Within r2SCAN+rVV10, a surface Al atom (bonded to 9 Al, and to Ta of the adsorbate; 0.1 Å below the adsorbate-free surface's top heavy atom; one of 2 alike) beside the adsorbed product of the step TaCl5 → TaCl4* + Cl* on clean (111) surface of aluminum (coverage 0.91 per nm²) (remark: the product may have lower forms) is found to have a length of the shortest aluminum–aluminum bond of 2.77 Å, a longest Al–Al bond length of 2.94 Å and a surface–adsorbate Al–Ta bond length of 2.72 Å.